First-principles data

We ran rev-vdW-DF2 on SiH3OCH(CH3)2* on Si/Ti-terminated Ti5Si3(0001) (remark: the program warned about an electronic state) and found that its shortest adsorbate-to-substrate O–Ti bond distance is 2.08 Å, its shortest adsorbate-to-substrate Si–Ti bond distance is 2.57 Å, its shortest adsorbate-to-substrate H–Ti bond distance is 1.84 Å, its d(C–C) in the adsorbate is 1.52 Å, its intra-adsorbate C–O bond length is 1.47 Å and its intra-adsorbate O–Si bond length is 1.75 Å.